First-principles data

| formula | system | method | remark | result |
|---|---|---|---|---|
| nitrogen substituting for oxygen in amorphous InGaZnO4 with a low density of 4.75 g/cm³ | Fermi level at the conduction band minimum, against ½N2 and ½O2 | HISS | a learned potential made the glass; not checked against measurements, and a related check on crystals missed | site-to-site variation (standard deviation) of ΔHf for the defect with charge +1 0.53 eV; site-to-site variation (standard deviation) of ΔHf for the defect with charge -1 0.31 eV |
| fluorinated α-Al2O3(1-102), with 8.2 terminal F and 8.2 bridging F per nm² | surface Al atom (bonded to 3 F and 3 O; 1.6 Å below the surface's top heavy atom; one of 10 alike) | r2SCAN ΔSCF on r2SCAN+rVV10 geometries | its lab check passed, but had no case like this; the surface is metastable, as it has a lower form; its calibration, in a metal, may not carry over | vacuum-referenced Al 2p3/2 core-level binding energy calibrated against one experimental peak 84.54 eV |
| amorphous In-Ga-Zn oxide (In:Ga:Zn = 1:1:4) | O atom (bonded to 1 Ga and 3 Zn; 3.78 Å from the defect) at interstitial H (charge -1; as a hydroxyl; nearest metals Zn at 2.5 Å, Zn at 2.5 Å, Zn at 2.5 Å, Zn at 2.6 Å and Zn at 3.1 Å) | DFT-r2SCAN | not checked against measurements; a learned potential made the glass; metals trap two of the electrons, and in HSE06 such forms are almost never as stable as charge +1; without the cell's charged background, about 0.2 eV higher per unit of positive charge; with the core hole its sign may differ | initial-state O 1s core-level binding energy shift relative to the O average in the defect-free film -0.38 eV; initial-state ΔBE(O 1s) vs. the same atom without the defect 0.00 eV |
| amorphous TiO2 surface with an OH density of 4.1 nm⁻² | MoO2Cl2 adsorbed on a full inhibitor layer of butylphosphonic acid (bound by BuPO3H2 + OH* → PC4H10O3* + H2O; 3.4 per nm²), 1.46 nm² cell | transition-state theory on ωB97M-V//r2SCAN+rVV10 | not checked against measurements; one patch of a glass that a learned potential made; with estimated vibrations | Arrhenius activation energy Ea,des for desorption of the intact molecule, T = 400 °C 0.73 eV; log10 of the rate coefficient for molecular desorption in s⁻¹ at 250 °C 10.9; log10 of the rate coefficient for molecular desorption in s⁻¹ at 400 °C 12.4 |
| amorphous SiO2 surface with an OH density of 4.1 nm⁻² | reaction O-[C5H13O2Si]* + HfCl4 → O-HfCl3* + [C5H13O2Si]Cl at a full inhibitor layer of trimethoxy(propyl)silane (bound by Si(nPr)(OMe)3 + H* → SiC5H13O2* + CH4O; 2.8 per nm²), 1.45 nm² cell, gas at 10 Pa | transition-state theory on HSE06-D3(BJ)//r2SCAN+rVV10 | not checked against measurements; one patch of a glass that a learned potential made; the slab has a lower form; with estimated vibrations | log10 of the site-normalized net reaction rate in s⁻¹ at 150 °C, with competing channels neglected -24.1; log10 of the site-normalized net reaction rate in s⁻¹ at 250 °C, with competing channels neglected -19.9; log10 of the site-normalized net reaction rate in s⁻¹ at 350 °C, with competing channels neglected -17.0 |
| antipolar Pbca phase of ZrO2 with 37.5% Ti substitution on the cation sublattice | stress-free, one quasi-random Zr20Ti12O64 cell | r2SCAN+rVV10 | - | average QTAIM atomic charge of Ti 2.35 e; average QTAIM atomic charge of Zr 2.68 e; average QTAIM atomic charge of O -1.28 e |
| Ca-substituted Pbca ZrO2 (antipolar orthorhombic), Ca/(all cations) = 3.12%, compensating O vacancy site fraction = 1.56% | stress-free, one quasi-random Zr31CaO63 cell | HSE06 on r2SCAN+rVV10 geometries | not checked against measurements | relative energy with respect to the ferroelectric Pca2_1 phase -6.3 meV per formula unit |
| gas-phase reaction [HfPh4]2 → 2 HfPh4 | - | r2SCAN-D4//PBE0-D3(BJ) | not checked against measurements | enthalpy of dissociation at 298 K 69.2 kJ mol⁻¹ |
| perovskite BaTiO3 with 1 V_Ti + 2 V_O per 8 f.u. | lowest arrangement found, stress-free, space group Cm, pseudocubic axes a ≤ b ≤ c | DFT-PBEsol | not checked against measurements; includes local shifts around the defects | average polar displacement of Ti along a 0.052 Å; avg. Ti polar shift ∥ b 0.052 Å; average polar displacement of Ti along c 0.091 Å |
| amorphous In-Ga oxide (In:Ga = 1:2) | O atom (bonded to 1 In and 2 Ga; 2.98 Å from the defect) at an O vacancy holding one H (charge +1; as H on metal; the missing O was bonded to 1 In and 2 Ga; nearest metals Ga at 1.9 Å, Ga at 2.0 Å, In at 2.3 Å, In at 3.3 Å and Ga at 3.5 Å) | DFT-r2SCAN | not checked against measurements; a learned potential made the glass; without the cell's charged background, about 0.2 eV higher per unit of positive charge; with the core hole its sign may differ | initial-state O 1s core-level binding energy shift relative to the O average in the defect-free film 0.15 eV; initial-state ΔBE(O 1s) vs. the same atom without the defect 0.03 eV |
| w-AlN | Ce(Al) center, charge +1, no free-carrier scattering, 1e20 defects/cm³ | PBEsol (partly with r2SCAN force constants) + T-matrix and Boltzmann transport | the same calculation in r2SCAN missed its lab check on dopants that give free carriers | average inverse relaxation time for phonon-defect scattering at 2 THz (mass term only) 3.8 ns⁻¹; average inverse relaxation time for phonon-defect scattering at 3 THz (mass term only) 46 ns⁻¹; average inverse relaxation time for phonon-defect scattering at 4 THz (mass term only) 390 ns⁻¹; average inverse relaxation time for phonon-defect scattering at 6 THz (mass term only) 90 ns⁻¹; average inverse relaxation time for phonon-defect scattering at 8 THz (mass term only) 65 ns⁻¹; average inverse relaxation time for phonon-defect scattering at 12 THz (mass term only) 68 ns⁻¹ |
| outward hopping of atomic O at the Pd(100) facet | 1.6 O atoms/nm², from its most stable site up to 2.15 Å deep to that on the surface | r2SCAN+rVV10 + harmonic transition-state theory on rescaled rev-vdW-DF2 geometries and vibrations | - | base-10 logarithm of the rate constant in s⁻¹ at 200 °C 12.4; base-10 logarithm of the rate constant in s⁻¹ at 300 °C 12.5; base-10 logarithm of the rate constant in s⁻¹ at 400 °C 12.6 |
| loss of one H atom from adsorbed COOH to the Ru(10-11) surface, leaving CO2* and H* | - | optB88-vdW//rev-vdW-DF2 | not checked against measurements | reaction energy for separately adsorbed reactants and products -0.28 eV |
| Re at the bcc Mo Σ5 (210)[001] symmetric tilt GB | substituting on the most compressed Mo site, one solute atom per 0.89 nm² | DFT-r2SCAN | this method missed its lab check | E_seg relative to a substitutional site in bulk Mo (negative if bound) -0.27 eV |
| loss of one H atom from adsorbed CCOH to the Ir(211) surface, leaving CCO* and H* | - | r2SCAN+rVV10//rev-vdW-DF2 | not checked against measurements | reaction energy for separately adsorbed reactants and products -0.18 eV |
| loss of one H atom from adsorbed SiH3N(CH3)2 to the W(110) surface, leaving SiH2N(CH3)2* and H* | - | optB88-vdW//rev-vdW-DF2 | the same calculation in rev-vdW-DF2 missed its lab check; it probably has a faster way to split | forward activation barrier from the adsorbed reactant 0.09 eV; transition-state energy relative to the gas-phase reactant -3.02 eV |
| the aqueous cleavage of the Si-Si bond of SiH2(SiH3)-SiH3 (a cluster model of silicon) by NH2O⁻ | 3 further explicit waters, etchant at 1 mol/L, an alternative to the lowest path found, associative path | PBE0-D3(BJ)/SMD//B3LYP-D4 | this method missed its lab check | activation free energy at 25 °C (largest rise from the reactants or any earlier minimum) 79.2 kJ mol⁻¹ |
| amorphous Si3N4 film surface with NH2 and NH site densities of 4.3 and 4.3 nm⁻², respectively | reaction [C2H3O2]* + Ru(EtCp)(dmpd) → dmpd* + [C2H3O2]Ru(EtCp) (Ru(EtCp)(dmpd) = (2,4-dimethylpentadienyl)(ethylcyclopentadienyl)ruthenium) at a full inhibitor layer of acetic acid (bound by AcOH + NH2* → C2H3O2* + NH3; 4.3 per nm²), less one molecule per cell,, 1.16 nm² cell, gas at 10 Pa | transition-state theory on r2SCAN+rVV10 | not checked against measurements; from a constrained structure, not a true saddle; its edge-sharing tetrahedra may be unusually reactive; one patch of a glass that a learned potential made; the slab has a lower form; with estimated vibrations | lg(A/s⁻¹) for the forward reaction of the adsorbed reactant, T = 250 °C 14.3; log10 of the rate constant from the adsorbed state in s⁻¹ at 250 °C -33.8 |
| solution reaction HF + Sn(OH)3(OSi(OH)3) → Si(OH)4 + SnF(OH)3 (solvent: water) | undissociated molecules at 1 mol/L in pure water, no explicit solvent | ωB97M-V/SMD//B3LYP-D4 | checked against only a few measurements; the continuum hydrates HF too weakly | change in Gibbs energy on reaction at 25 °C -30.5 kJ mol⁻¹; electronic reaction energy -14.9 kJ mol⁻¹ |
| SiCl3OCH3* → CH3O* + SiCl3* on Si-terminated NbSi2(10-12) | - | rev-vdW-DF2 | not checked against measurements | reaction energy for separately adsorbed reactants and products -0.88 eV |
| bare Pt(111) | O atom (in ClMoO2; bonded to Mo) of the adsorbed product of the step MoO2Cl2 → MoO2Cl* + Cl*, coverage 0.94 per nm² | RPBE ΔSCF on r2SCAN+rVV10 geometries | its lab check passed, but had no case like this; the program warned about the relaxation's electronic state; the product may have lower forms | oxygen 1s electron binding energy below the Fermi level after calibration against a single experimental peak 529.73 eV |
| Ga dangling bond back-bonded to three N atoms near the Al2O3/Al0.25Ga0.75N(0001) interface | 0.9 Å into the Al0.25Ga0.75N from interface 1, the Ga face, (0001), of Al0.25Ga0.75N against Al2O3, total charge 0, reaction: Ga• + H2O → Ga-OH + H | RPBE + transition-state theory with a kT/h prefactor | one path at one site in one model; the released atom ends up bonded, not free; not checked against measurements | log10 of the reverse-reaction rate per second with zero-point vibrational energy correction, 125 °C 8.3; log10 of the reverse-reaction rate per second with zero-point vibrational energy correction, 400 °C 10.4 |
| gas-phase reaction ZrCl3(NMe2) → ZrCl2(NMe2) + Cl | - | r2SCAN-D4//PBE0-D3(BJ) | not checked against measurements | bond dissociation enthalpy, ΔH_298 488.8 kJ mol⁻¹ |
| amorphous Ga-Zn-O with Ga:Zn = 1:5 | Ga atom (with a share of the trapped electrons; neighbours O at 1.83, 1.89 and 1.90 Å; nearest metal Zn at 2.60 Å; 1.55 Å from the defect) at an O vacancy (charge 0; the missing O was bonded to 1 Ga and 2 Zn; nearest metals Ga at 1.6 Å, Zn at 1.6 Å, Zn at 1.7 Å, Zn at 3.2 Å and Ga at 3.3 Å) | LAK ΔSCF on r2SCAN geometries | not checked against measurements; a learned potential made the glass | Ga 2p BE shift vs. mean Ga BE of the defect-free film -0.19 eV |